Calculated properties

According to SOGGA, In2AgCuTe4 [Pm, #6] (2 + 2 superlattice) has a computed band gap of 0.00 eV.

At the r2SCAN level, PbRh5 [Cmmm, #65] shows a density of states within about 0.4 eV of the Fermi level of 1.246 states/eV per atom.

According to PBEsol, CuUP2 [P4/nmm, #129] has a computed band gap of 0.00 eV.

At the r2SCAN+D3(BJ) level, ScCdMgN [P2/c, #13] (2 + 2 superlattice) shows a volume of 17.6 Å³/atom.

At the PBEsol+DMFT level, PdLuLiGe [F-43m, #216] shows a largest lasting moment of a d shell in the paramagnet of 0.013 μB and a largest instantaneous moment of a d shell of 0.775 μB.

According to BEEF-vdW, GaAlTi4O2 [P-3m1, #164] (2 + 2 superlattice) has a formation energy of -1.47 eV/atom.

According to r2SCAN, CuCoWTi [Pm, #6] has a density of states within about 0.4 eV of the Fermi level of 0.604 states/eV per atom and a spin polarisation near the Fermi level of -6.75 %.

According to r2SCAN, ordered ZnSe0.5S0.5 [P-4m2, #115] (4 + 4 superlattice) has a hole mass (harmonic mean over directions) of 0.432 m_e.

At the mTASK level, WS2 [R-3m, #166] shows a density of states within about 0.4 eV of the Fermi level of 0.346 states/eV per atom.

At the r2SCAN level, ZnHg3SeSTe2 [P3m1, #156] (1 + 1 superlattice) shows a density of 7.169 g/cm³, a mean distance to the nearest neighbour of 2.600 Å, a lattice constant a of 4.379 Å, a lattice constant c of 14.41 Å, a mean distance from S to its 4 nearest neighbours of 2.622 Å and a mean distance from Se to its 4 nearest neighbours of 2.637 Å.

According to LDA, InAuPt2 [I4/mmm, #139] (remark: doubtful: it includes the strain energy of another functional's geometry) has a formation energy of -0.29 eV/atom.

At the PET-OMat-S (machine-learned potential) level, InCr4 [I4/m, #87] (remark: not the ground state) shows a bulk modulus of 182 GPa.

According to PET-OMAD-S (machine-learned potential), AgYMgLi [Pmm2, #25] (2 + 2 superlattice) has a bulk modulus of 46 GPa.

According to PBEsol, Rh2LaSi2N [I4/mmm, #139] has a formation energy of -1.22 eV/atom.

At the PBEsol level, delafossite InCuO2 [R-3m, #166] shows a computed band gap of 0.36 eV.

At the PET-OMat-S (machine-learned potential) level, HfZrFe7 [C2/m] (2 + 2 superlattice) shows a volume of 13.4 Å³/atom.